DFT results

Compound, System, Functional, Remark, Result
gas-phase reaction Ta(iBu)Cl4 → TaHCl4 + Me2C=CH2, -, r2SCAN-D4//PBE0-D3(BJ), not checked against measurements; the saddle lies below the separated products, "enthalpy of activation, ΔH‡, at T = 298 K for one step 80.0 kJ mol⁻¹"
gaseous SiF2(OtBu), name: (tert-butoxo)difluorosilicon, binary-encounter-Bethe (BEB) theory on Hartree-Fock orbitals with an ωB97M-V threshold, not checked against measurements, total electron-impact ionization cross section at 10 eV 0.0991 Å²; total electron-impact ionization cross section at 12 eV 0.273 Å²; total electron-impact ionization cross section at 15 eV 0.885 Å²; total electron-impact ionization cross section at 20 eV 3.47 Å²; total electron-impact ionization cross section at 30 eV 8.47 Å²; total electron-impact ionization cross section at 50 eV 13.3 Å²
gas-phase reaction TiMe4 + H2S → TiMe3(SH) + CH4, -, ωB97M-V//PBE0-D3(BJ), not checked against measurements; the barrier from the reactants' complex may be much higher, single-step enthalpy of the transition state relative to separated reactants at 298 K 44.6 kJ mol⁻¹; one-step Gibbs free energy barrier at 298 K and 1 bar relative to the separated reactants 88 kJ mol⁻¹; one-step Gibbs free energy barrier at 500 K and 1 bar relative to the separated reactants 117 kJ mol⁻¹; one-step Gibbs free energy barrier at 700 K and 1 bar relative to the separated reactants 144 kJ mol⁻¹
reaction of adsorbed cyclo[C(C)CHCHCHCH] with adsorbed O to adsorbed cyclo[C(C)CCHCHCH] and OH on Rh(111), -, RPBE//rev-vdW-DF2, -, energy barrier measured from the isolated adsorbed reactants 1.74 eV
aqueous [WO2(C6H5O)(OH)(H2O)2], "distorted octahedral, singlet, ligand bound by 1 phenolic O; ligand, in any protonation state: phenolate", B3LYP-D4/C-PCM with no outer waters, -, r(O–H) for the most positive H 0.971 angstrom; ZPVE 429.3 kJ mol⁻¹; CN_W 6
amorphous oxide with a metal composition of In:Ga:Zn = 1:2:1, "O atom (bonded to 2 Ga and 1 Zn at 1.91 to 1.92 Å), non-defective cell, melt-quench realization 1", LAK on r2SCAN geometries, such values missed their lab check; a learned potential made the glass, NQCC C_Q for ¹⁷O 2.82 MHz
fourth transition state in the aqueous cleavage of the Si-N bond of SiF3-NHSiH3 (a cluster model of silicon nitride) by acetic acid, "3 further explicit waters, etchant at 1 mol/L, associative path; at this point: Si-O forms", B3LYP-D4/C-PCM, -, Si-N bond distance (bond to the leaving group) 1.927 angstrom; magnitude of the imaginary frequency ν‡ 73 cm-1; length of the forming Si–O bond 2.454 angstrom; bond angle between the attacking and departing groups 82 deg
Pca2_1 HfO2 (001) slab in vacuum (6 cation layers), "polar axis ∥ c, H2O coverage of 1 per 26 Å² cell on each face, face signs from as-cut P", HSE06 on r2SCAN+rVV10 geometries, "the same calculation in r2SCAN+rVV10 missed its lab check; the film left that phase as it relaxed, and what it became depends on the search; rough, as the bare film leaves this phase", total-energy change on adsorption per H2O added to the pristine slab (negative if stabilizing) -1.146 eV
isolated neutral Ga–Os atom pair, "pair energy minus the sum of the isolated-atom energies, lowest state found", scalar-relativistic CCSD(T), "not checked against measurements; lacks spin-orbit coupling, which matters here", two-body interaction energy at 1 Å separation 175.1 eV; two-body interaction energy at 1.1 Å separation 109.8 eV; two-body interaction energy at 1.2 Å separation 69.53 eV; two-body interaction energy at 1.5 Å separation 17.27 eV; two-body interaction energy at 1.6 Å separation 10.16 eV; two-body interaction energy at 1.8 Å separation 2.187 eV
a-Al2O3 slab with 7.2 surface OH per nm², "reaction [C8H17S]* + Mo(CO)6 → [C8H17S]Mo(CO)5* + CO at a full inhibitor layer of 1-octanethiol (bound by OctSH + OH* → C8H17S* + H2O; 4.5 per nm²), cell footprint 1.11 nm², gas pressure set to 10 Pa", transition-state theory on HSE06-D3(BJ)//r2SCAN+rVV10, not checked against measurements; a higher saddle may lie on the way; an unconfirmed saddle; one patch of a glass that a learned potential made; the separated products may be too high; the slab has a lower form; with estimated vibrations, "log10 of the net rate per site in s⁻¹ at 150 °C, for this reaction in the absence of competing ones -27.4; log10 of the net rate per site in s⁻¹ at 250 °C, for this reaction in the absence of competing ones -22.2; log10 of the net rate per site in s⁻¹ at 350 °C, for this reaction in the absence of competing ones -18.7"
Si, "point defect Pt_i, uncharged defects, concentration 1×10^20 cm^-3", PBEsol (partly with r2SCAN force constants) + T-matrix and Boltzmann transport, "the same calculation in r2SCAN missed its lab check; from a small supercell, whose images affect the defect strongly; rough, as an atom is too loosely held to be harmonic; rough, as it relaxed to another structure than r2SCAN's; that move may be an artifact of one k-point; rough, as its distortion may be an artifact of one k-point", average phonon-defect scattering rate at 1 THz 9.6 ns⁻¹; average phonon-defect scattering rate at 1.5 THz 30 ns⁻¹; average phonon-defect scattering rate at 2 THz 470 ns⁻¹; average phonon-defect scattering rate at 3 THz 95 ns⁻¹; average phonon-defect scattering rate at 4 THz 120 ns⁻¹; average phonon-defect scattering rate at 6 THz 130 ns⁻¹
reaction of HF with Ge(OH)3–OGe(OH)3 (model compound for GeO2) that cleaves the Ge–O linkage in aqueous solution, "1 M etchant, 3 more waters treated explicitly, associative channel", ωB97M-V/C-PCM//B3LYP-D4, "this method missed its lab check; in ωB97M-V/SMD it lies below a neighboring minimum, so is no barrier from that side", "ΔG of TS2 vs. separated reactants (H transfer, 25 °C) 9.3 kJ mol⁻¹"